{"formula": "cluster of 4 Pd atoms on Ir(111)", "case": "unreacted with the surface", "xc": "PBEsol", "remark": "the same calculation in r2SCAN+rVV10 missed its lab check", "ΔE(upright or heaped − flat-lying) [eV]": 1.48}
{"formula": "a 4-atom Pd cluster on monolayer 1T-SnS2", "case": "unreacted with the surface", "xc": "PBEsol", "remark": "the same calculation in r2SCAN+rVV10 missed its lab check; rests on an intact structure that is metastable against reacting with the surface; the flat form isn't level", "ΔE(upright or heaped − flat-lying) [eV]": 1.46}
{"formula": "Ni4 supported on trimethylsilylated α-cristobalite SiO2(101) with OSiMe3 and OH surface densities of 2.4 and 2.4 nm⁻², respectively", "case": "unreacted with the surface", "xc": "r2SCAN+rVV10", "remark": "this method missed its lab check; may include a change of the surface itself; an atom lies within the surface; rests on an intact structure that is metastable against reacting with the surface; the flat form isn't level", "ΔE(upright or heaped − flat-lying) [eV]": -0.48}
{"formula": "Sb_6 cluster on uncovered β-Si3N4(0001)", "case": "unreacted with the surface", "xc": "PBEsol", "remark": "the same calculation in r2SCAN+rVV10 missed its lab check; a larger cell may hold a lower, longer shape; the surface is metastable, as it has a lower form; the flat form isn't level", "ΔE(upright or heaped − flat-lying) [eV]": 0.28}
{"formula": "In_5 on unpassivated Ge(100) p(2×2) (buckled-dimer reconstruction)", "case": "unreacted with the surface", "xc": "r2SCAN+rVV10", "remark": "this method missed its lab check; the flat form isn't level", "ΔE(upright or heaped − flat-lying) [eV]": 0.03}
{"formula": "cluster of 6 Zn atoms on the clean rutile TiO2(110) surface", "case": "unreacted with the surface", "xc": "rev-vdW-DF2", "remark": "the same calculation in r2SCAN+rVV10 missed its lab check; depends on the slab's thickness; the flat form isn't level", "ΔE(upright or heaped − flat-lying) [eV]": -0.11}
{"formula": "a 4-atom Mn cluster on monolayer MoSe2", "case": "unreacted with the surface", "xc": "HSE06+D3(BJ)//r2SCAN+rVV10", "remark": "the same calculation in r2SCAN+rVV10 missed its lab check", "ΔE(upright or heaped − flat-lying) [eV]": -0.13}
{"formula": "4-atom Mn nanocluster on the CH3-capped Si(111) surface, one CH3 per top Si atom", "case": "unreacted with the surface", "xc": "r2SCAN+rVV10", "remark": "this method missed its lab check; rests on an intact structure that is metastable against reacting with the surface; its magnetic state differs between methods", "ΔE(upright or heaped − flat-lying) [eV]": -0.73}